DFT results

D019 Ir₃W (0001), film thickness 4.4 Å by r2SCAN → ⟨dNN⟩ 2.562 angstrom, film thickness (nucleus to nucleus) 2.107 angstrom, separation of the closest pair of atoms 2.562 angstrom